DFT results

r2SCAN+rVV10 run on Ru(0001), with a quarter layer of O in hcp hollows (2×2), surface Ru atom (bonded to H and 9 Ru; 1.2 Å below the adsorbate-free surface's top heavy atom) beside reacted SiH2(NMe2)2 (split into C4H12N2Si (on O and Ru) and 2 × H (on Ru)), coverage 0.99 per nm² (remark: other products may be lower) finished: ruthenium–hydrogen bond length = 1.87 Å, length of the shortest ruthenium–ruthenium bond = 2.56 Å, longest Ru–Ru bond length = 2.72 Å